Calculated properties

HSE06 gives RbSrCl3 (R-3, rhombohedral) a calculated density of 2.513 g/cm³, an average nearest-neighbour interatomic distance of 2.970 Å, a lattice parameter along the a axis of 7.702 Å, a c-axis lattice parameter of 21.57 Å and an average distance from the Sr site to its 6 nearest neighbors of 2.912 Å.
r²SCAN predicts that Zn2SiO4-V (Imma, orthorhombic) has a first-shell Si bond distance (max.) of 1.699 Å.